DFT results

crystal; space group; system; functional; remark; result
SrCaCdF6; #129; Al incorporated on the Ca sublattice (Al_Ca); a hydrogen-like model (on r²SCAN's band mass); a hydrogen-like estimate; "Al donor level below the conduction band minimum (HSE06) 0.17 eV; distance of the deepest charge transition level from the closer band edge, calculated with HSE06 0.17 eV"
MgBeAsN3; #9; Al incorporated on the Be sublattice (Al_Be); the study of a defect in HSE06 (with r²SCAN's lattice and size correction); -; "Al donor level below the conduction band minimum (HSE06) 1.17 eV; E_A − E_VBM of the defect (HSE06) 3.74 eV; distance of the deepest charge transition level from the closer band edge, calculated with HSE06 1.17 eV"
Mg4Zn2As3N9; #36; Al incorporated on the Mg sublattice (Al_Mg); the study of a defect in HSE06 (with r²SCAN's lattice and size correction); -; "Al donor level below the conduction band minimum (HSE06) 0.21 eV; E_A − E_VBM of the defect (HSE06) 3.50 eV; distance of the deepest charge transition level from the closer band edge, calculated with HSE06 0.21 eV"